Simulation summary

Q: What does DFT-r2SCAN give for Ba3Au2Zn2P4 (space group P-3m1)?
A: The average volume per atom is 24 Å³ per atom.

Q: What does DFT-r2SCAN give for the Mg-Zr compound MgZr2 (space group Cmcm)?
A: The average volume per atom is 23 Å³ per atom.

Q: What does DFT-r2SCAN give for HfZrFe2Ir2Al2 (space group P-4m2)?
A: The n(Ir 5d) per atom summed over filled states is 8.0, the centre of gravity of the occupied Ir 5d states with respect to the top of the valence band is -3.50 eV, the n(Al 3p) per atom summed over filled states is 2.4 and the centre of gravity of the occupied Al 3p states with respect to the top of the valence band is -3.57 eV.

Task: estimate the r2SCAN+U result for AgCo(SeO3)2 (space group Pna21).
Answer: hole effective mass along c 2.5 m₀, m*_h,a 4.3 m₀ and m_h* (∥ b) 7.5 m₀

Task: estimate the r2SCAN+rVV10 shifted to the HSE06 gap result for Na3Pb2PaTe6 (space group C2/m).
Answer: refractive index n for 589 nm light polarised normal to (001) 3.09, refractive index along the b axis at 589 nm 3.76 and index of refraction along a at a wavelength of 589 nm 3.77

Q: What does r2SCAN+rVV10 give for Ca4SbTe3 (space group Pm-3m)?
A: The DOS at the Fermi level is 0.54 per eV per atom.

Task: estimate the r2SCAN+rVV10 result for WMo2Se2S4 (space group P3m1).
Answer: energy separation between the two highest valence bands 0.11 eV

Task: estimate the r2SCAN+rVV10 result for Ca2LaYSe4 (space group P2/m).
Answer: n(La 5d) per atom summed over filled states 2.2, n(La 4f) per atom summed over filled states 0.2, barycentre of the filled part of the La 4f band referenced to the Fermi energy -2.97 eV, n(Y 4d) per atom summed over filled states 2.1, n(Se 4p) per atom summed over filled states 4.9 and barycentre of the filled part of the Se 4p band referenced to the Fermi energy -4.57 eV